First-principles data

At the r2SCAN level, Zn2GeN2 [P1] (no spin) shows an enthalpy of formation of -0.22 eV per atom.

At the r2SCAN level, Ag3O [R-3, no. 148] shows an enthalpy of formation of -0.09 eV per atom.

At the r2SCAN level, Cu2TiO4 [Imma, no. 74] shows an enthalpy of formation of -1.75 eV per atom.

According to r2SCAN, Cu17Sn16 [P-6m2, no. 187] has an enthalpy of formation of 0.02 eV per atom.

At the r2SCAN level, BeB2O4 [I-4, no. 82] shows an enthalpy of formation of -2.64 eV per atom.

According to PBEsol, V12Cu3Ga4AlN4 [R3, no. 146] has an enthalpy of formation of -0.73 eV per atom.

According to r2SCAN, Cu4WO5 [P4_2/mnm, no. 136] has an enthalpy of formation of -1.09 eV per atom.

At the r2SCAN level, Ba3RuP3 [Pnma] shows an enthalpy of formation of -0.99 eV per atom.

According to r2SCAN, Ti2NiGe2 [C2/m, no. 12] has an enthalpy of formation of -0.63 eV per atom.

According to r2SCAN, Fe3AlO6 [R3, no. 146] has an enthalpy of formation of -2.06 eV per atom.

At the r2SCAN level, Ba2Sr3Si7 [P-62m, no. 189] shows an enthalpy of formation of -0.49 eV per atom.

According to r2SCAN, ZrTi2N4 [C2/c, no. 15] has an enthalpy of formation of -1.65 eV per atom.

According to r2SCAN+U, ZnFe4GaO8 [R3m, no. 160] has an enthalpy of formation of -1.74 eV per atom.

According to r2SCAN, MgFeAl2 [Cmcm] has an enthalpy of formation of -0.01 eV per atom.

According to r2SCAN+rVV10, Ag2ZnSb [P2/m] has an enthalpy of formation of 0.00 eV per atom.

At the r2SCAN level, BaZrNbSe5 [P1, no. 1] shows an enthalpy of formation of -1.49 eV per atom.

At the r2SCAN+rVV10 level, LuGa3O6 [Pna2_1, no. 33] shows an enthalpy of formation of -2.58 eV per atom.

When Be2C (Fm-3m) is measured, the formation enthalpy is -116.9 kJ/mol (298 K). At the r2SCAN level, antifluorite diberyllium carbide shows an enthalpy of formation of -0.27 eV per atom.

Experimentally, PdTe2 (P-3m1) has a formation enthalpy of -75.75 kJ/mol (298.15 K, solution calorimetry). At the r2SCAN level, palladium ditelluride [Fd-3m, no. 227] shows an enthalpy of formation of -0.28 eV per atom.

According to r2SCAN, Ru3O4 [C2/m, no. 12] has an enthalpy of formation of -0.74 eV per atom.

At the r2SCAN+rVV10 level, IrMo3Te5 [P-1, no. 2] shows an enthalpy of formation of -0.25 eV per atom.

At the r2SCAN+U+rVV10 level, CuCoAsO5 [P-1, no. 2] shows an enthalpy of formation of -1.17 eV per atom.

At the r2SCAN level, Ba2GaSe3 [P2_1/m, no. 11] shows an enthalpy of formation of -1.81 eV per atom.

At the r2SCAN+U level, Ca5Cu6O12 [P2/c, no. 13] shows an enthalpy of formation of -1.88 eV per atom.

At the r2SCAN+rVV10 level, Ba2P [I4/mmm, no. 139] shows an enthalpy of formation of -1.04 eV per atom.

According to rev-vdW-DF2, Ge2SeS [R3m] has an enthalpy of formation of -0.27 eV per atom.

As measured, Ta3Si (P42/n) has a formation enthalpy of -154 kJ/mol (298 K). According to r2SCAN, Ta3Si [Pnma, no. 62] has an enthalpy of formation of -0.49 eV per atom.

At the r2SCAN+rVV10 level, Ta3Al3Bi4 [C2/m, no. 12] shows an enthalpy of formation of -0.09 eV per atom.

At the PBEsol level, TaFeSi [Pnma, no. 62] shows an enthalpy of formation of -0.69 eV per atom.

At the r2SCAN level, Mo6OsSi [Pm-3, no. 200] shows an enthalpy of formation of -0.13 eV per atom.

According to r2SCAN, TiW3N4 [Pm-3m, no. 221] has an enthalpy of formation of -0.28 eV per atom.

At the r2SCAN level, CaVO3F [P4/nmm, no. 129] shows an enthalpy of formation of -2.99 eV per atom.